## Co (space group Fm-3m), B step (close-packed, with a triangular microfacet) on the (111) surface, unreconstructed, one layer high, from the vicinal (331) surface with terraces 5.0 Å wide
r²SCAN+rVV10 on rescaled PBEsol geometries results
remark: this method missed its lab check
step energy per repeat unit along the edge: 442 meV
step energy per unit length: 178.2 meV/Å

## TiN (space group Fm-3m), B step (close-packed, with a triangular microfacet) on the Ti-ended (111) surface, unreconstructed, one layer high, from the vicinal (332) surface with terraces 13.8 Å wide, second lowest-energy edge termination in PBEsol at midway chemical potentials, whose least coordinated atom is Ti with 2 neighbours, with 0.33 fewer N atoms per period than the crystal and its terraces would have
DFT (PBEsol) results
remark: the same calculation in r2SCAN+rVV10 missed its lab check; the unreconstructed terrace may be unstable against steps
formation energy per step period at the center of the chemical potential range bounded by the pure elements: 835 meV
step formation energy β per unit length (chemical potentials halfway between the elemental limits): 280.3 meV/Å
formation energy per step period at the chemical potential of elemental titanium: 187 meV
formation energy per step period at the chemical potential of elemental nitrogen: 1482 meV